First-principles data

amorphous In-Ga-Zn oxide (In:Ga:Zn = 1:3:2), O atom (bonded to 1 In, 1 Ga and 2 Zn; 3.39 Å from the defect) at an O vacancy holding one H (charge +1; as H on metal; the missing O was bonded to 2 Ga and 1 Zn; nearest metals Ga at 1.9 Å, Zn at 1.9 Å, Ga at 2.4 Å, Ga at 3.7 Å and Zn at 3.9 Å) by HSE06 on r2SCAN geometries (remark: such values missed their lab check; a learned potential made the glass) -> electric quadrupole coupling constant C_Q of the O-17 nucleus -1.75 MHz
low-density amorphous InGaZnO4 (5.53 g/cm³), O atom (bonded to 1 In and 2 Ga; 2.93 Å from the defect) at an O vacancy holding two H (charge 0; as two H on metals; the missing O was bonded to 2 In and 1 Zn; nearest metals In at 2.0 Å, Zn at 2.1 Å, In at 2.1 Å, Zn at 3.6 Å and Zn at 3.6 Å) by r2SCAN meta-GGA (remark: such values missed their lab check; a learned potential made the glass) -> electric quadrupole coupling constant C_Q of the O-17 nucleus 5.60 MHz, η (EFG) 0.07
amorphous In-Ga-Zn oxide (In:Ga:Zn = 3:1:2), O atom (bonded to 3 In and 1 Zn; 3.92 Å from the defect) at an O vacancy holding two H (charge 0; as two H on metals; the missing O was bonded to 2 In, 1 Ga and 1 Zn; nearest metals In at 2.1 Å, In at 2.1 Å, Ga at 2.3 Å, Zn at 2.8 Å and Ga at 3.3 Å) by HSE06 on r2SCAN geometries (remark: such values missed their lab check; a learned potential made the glass; includes a lasting rearrangement of the glass) -> electric quadrupole coupling constant C_Q of the O-17 nucleus 1.60 MHz
In-Ga-Zn oxide (amorphous, 2:2:1 metal atomic ratio), O atom (bonded to 1 In, 1 Ga and 2 Zn; 3.71 Å from the defect) at interstitial H (charge +1; as a hydroxyl; nearest metals Zn at 2.4 Å, Zn at 2.6 Å, In at 2.7 Å, In at 2.7 Å and In at 2.8 Å) by HSE06 on r2SCAN geometries (remark: such values missed their lab check; a learned potential made the glass) -> electric quadrupole coupling constant C_Q of the O-17 nucleus -3.26 MHz
amorphous In-Ga-Zn oxide (In:Ga:Zn = 1:1:2), O atom (bonded to 1 Ga and 2 Zn; 3.18 Å from the defect) at an O vacancy (charge 0; the missing O was bonded to 1 In, 1 Ga and 2 Zn; nearest metals Zn at 1.6 Å, In at 1.9 Å, Zn at 2.3 Å, Ga at 2.5 Å and Zn at 3.2 Å) by LAK on r2SCAN geometries (remark: such values missed their lab check; a learned potential made the glass; it may ionize in a larger cell; includes a lasting rearrangement of the glass) -> electric quadrupole coupling constant C_Q of the O-17 nucleus 5.58 MHz
amorphous Ga-Zn mixed oxide with a molar Ga-to-Zn ratio of 5:1, O atom (bonded to 2 Ga and 1 Zn at 1.84 to 2.10 Å), defect-free, melt-quenched sample 2 by HSE06 on r2SCAN geometries (remark: such values missed their lab check; a learned potential made the glass) -> electric quadrupole coupling constant C_Q of the O-17 nucleus 5.25 MHz
amorphous In-Ga-Zn oxide (In:Ga:Zn = 10:1:1), O atom (bonded to 3 In and 1 Zn at 1.95 to 2.26 Å), defect-free, quenched sample 2 by r2SCAN with semicore states (remark: such values missed their lab check; a learned potential made the glass) -> electric quadrupole coupling constant C_Q of the O-17 nucleus -1.66 MHz
amorphous In-Ga oxide (In:Ga = 1:5), O atom (bonded to 3 Ga; 2.76 Å from the defect) at an O vacancy (charge 0; the missing O was bonded to 3 Ga; nearest metals Ga at 1.5 Å, Ga at 1.6 Å, Ga at 2.3 Å, In at 3.1 Å and Ga at 3.4 Å) by LAK on r2SCAN geometries (remark: such values missed their lab check; a learned potential made the glass) -> electric quadrupole coupling constant C_Q of the O-17 nucleus 5.59 MHz
amorphous In-Zn mixed oxide with a molar In-to-Zn ratio of 1:1, O atom (bonded to 3 In and 1 Zn at 1.98 to 2.17 Å), defect-free, melt-quenched sample 3 by HSE06 on r2SCAN geometries (remark: such values missed their lab check; a learned potential made the glass) -> electric quadrupole coupling constant C_Q of the O-17 nucleus 2.09 MHz
In-Ga-Zn oxide (amorphous, 2:1:1 metal atomic ratio), O atom (bonded to 2 In, 1 Ga and 1 Zn; 2.71 Å from the defect) at an O vacancy (charge +2; the missing O was bonded to 3 In; nearest metals In at 2.2 Å, In at 2.5 Å, Ga at 2.7 Å, Zn at 2.7 Å and Zn at 2.8 Å) by HSE06 on r2SCAN geometries (remark: such values missed their lab check; a learned potential made the glass; includes a lasting rearrangement of the glass) -> electric quadrupole coupling constant C_Q of the O-17 nucleus 2.49 MHz
amorphous In-Zn oxide (In:Zn = 1:3), O atom (bonded to 1 In and 3 Zn; 3.42 Å from the defect) at an O vacancy holding one H (charge +1; as H on metal; the missing O was bonded to 1 In and 3 Zn; nearest metals Zn at 2.0 Å, Zn at 2.0 Å, In at 2.4 Å, Zn at 2.4 Å and Zn at 3.2 Å) by LAK on r2SCAN geometries (remark: such values missed their lab check; a learned potential made the glass) -> electric quadrupole coupling constant C_Q of the O-17 nucleus 1.81 MHz
In-Ga-Zn oxide (amorphous, 4:2:3 metal atomic ratio), O atom (bonded to 3 In and 1 Ga; 3.25 Å from the defect) at interstitial H (charge -1; as a hydroxyl; nearest metals Ga at 2.4 Å, Zn at 2.5 Å, Ga at 2.8 Å, Ga at 2.9 Å and In at 3.0 Å) by HSE06 on r2SCAN geometries (remark: such values missed their lab check; a learned potential made the glass; it may ionize in a larger cell; metals trap two of the electrons, and in HSE06 such forms are almost never as stable as charge +1; includes a lasting rearrangement of the glass) -> electric quadrupole coupling constant C_Q of the O-17 nucleus -2.69 MHz